Simulation summary

crystal & symmetry & case & functional & remark & result \\
\hline
hexagonal ordered Hf0.5Zr0.5N & P-6m2 & +2.4% (0001) biaxial strain & LAK & doubtful & mean Fermi velocity 4.670 10⁵ m/s \\
L12 In3Y & - & - & rSCAN & doubtful & mean Fermi velocity 6.744 10⁵ m/s \\
monoclinic BaSb2 & C2/m & - & SCAN & - & mean Fermi velocity 6.453 10⁵ m/s \\
CoPtO2 delafossite & - & - & optB88-vdW & - & mean Fermi velocity 5.860 10⁵ m/s \\
cubic Ru2TaTi & Fm-3m & - & revPBE & - & mean Fermi velocity 3.338 10⁵ m/s \\
cubic FeCo & Pm-3m & uniaxially strained by +1% along [111] & PBEsol & doubtful & mean Fermi velocity 3.328 10⁵ m/s \\
orthorhombic IrRu3 & Pmm2 & - & r2SCAN & doubtful & mean Fermi velocity 5.590 10⁵ m/s \\
GaAl & R-3m & -3% biaxial strain in the (0001) plane & rSCAN & doubtful & mean Fermi velocity 15.03 10⁵ m/s \\
tetragonal Bi2PbCd & P-4m2 & - & LDA & - & mean Fermi velocity 6.221 10⁵ m/s \\
cubic Tl3Gd & Pm-3m & - & PBE & - & mean Fermi velocity 4.544 10⁵ m/s; shear modulus (Hill average) 16.38 GPa; Young's modulus (Hill average) 43.69 GPa; elastic constant C11 58.88 GPa; elastic constant C12 36.31 GPa; elastic constant C44 21.02 GPa \\
HoAs & Fm-3m & +3% biaxial strain in the (110) plane & PBE & not the ground state & mean Fermi velocity 0.309 10⁵ m/s; largest spin moment on one atom 3.718 μB \\
CdSnS2 & P4/mmm & - & PW91 & doubtful & mean Fermi velocity 6.763 10⁵ m/s \\
alpha-Co & P63/mmc & +3.6% (0001) biaxial strain & r2SCAN & doubtful & mean Fermi velocity 3.305 10⁵ m/s \\
Ti2Ag & I4/mmm & on the lattice of Zr2Ag & PBEsol & - & mean Fermi velocity 3.072 10⁵ m/s \\
hexagonal ZrTaN2 & P-6m2 & - & PBEsol & doubtful & mean Fermi velocity 4.558 10⁵ m/s \\
AgAuCuIn & P3m1 & - & PBE & doubtful & mean Fermi velocity 10.31 10⁵ m/s \\
cubic MgCe & Pm-3m & uniaxially strained by +2.4% along [001] & PBEsol & - & mean Fermi velocity 0.917 10⁵ m/s; energy relative to the unstrained cell 0.824 meV/atom; uniaxial stress, positive in tension 0.361 GPa \\
bcc Ag & - & - & AM05 & - & mean Fermi velocity 13.90 10⁵ m/s; elastic constant C11 106.2 GPa; elastic constant C12 113.3 GPa; elastic constant C44 74.28 GPa \\
Hg & P6/mmm & +0.8% uniaxial strain along [0001] & LDA & - & mean Fermi velocity 9.920 10⁵ m/s \\
AlAgCu2 & P-3m1 & on the lattice of NiAgCu2 & PBEsol & - & mean Fermi velocity 8.007 10⁵ m/s; resistivity times mean free path, ρλ (mean over directions) 9.089 10⁻¹⁶ Ω m²; resistivity times mean free path, ρλ (in the basal plane) 8.769 10⁻¹⁶ Ω m²; resistivity times mean free path, ρλ (along c) 9.807 10⁻¹⁶ Ω m² \\
L12 TiPd3 & Pm-3m & - & revPBE & - & mean Fermi velocity 2.333 10⁵ m/s \\
simple cubic Sb & - & - & RPBE & - & mean Fermi velocity 15.35 10⁵ m/s \\
cubic SnAu2Cd & F-43m & lattice parameters set to CdZn2Sn values & LDA & - & mean Fermi velocity 11.51 10⁵ m/s \\
hcp Ir & P63/mmc & -2% (0001) biaxial strain & AM05+SOC & doubtful & mean Fermi velocity 5.154 10⁵ m/s \\